Computed values

Crystal & System & Functional & Remark & Result \\
\hline
monoclinic ZrO$_2$ & substitutional palladium on the zirconium site, charge -3, spin 1/2, about C1 symmetry, nucleus: O with 3 Zr at 2.06 to 2.20 Å and 1 Pd at 2.12 Å, 2.12 Å from the atom with the most spin & DD-PBE0 on HSE06 geometries & - & isotropic ¹⁷O hyperfine coupling a -34.7 MHz; axial ¹⁷O hyperfine coupling b (A∥ = a + 2b) -5.87 MHz; quadrupole coupling eQVzz/h of ¹⁷O -1.09 MHz; net spin on the atom (in its Voronoi cell) 0.036 electrons \\
sapphire (Al$_2$O$_3$) & complex of substitutional lanthanum on the aluminum site and the copper interstitial, charge +3, spin 1, about C1 symmetry, nucleus: O with 1 Cu at 1.87 Å, 3 Al at 1.89 to 2.11 Å and 1 La at 2.53 Å, 1.87 Å from the atom with the most spin & r²SCAN on HSE06 geometries & in a test radical the isotropic part was over 25% off the all-electron value & isotropic ¹⁷O hyperfine coupling a -21.9 MHz; axial ¹⁷O hyperfine coupling b (A∥ = a + 2b) -17.4 MHz \\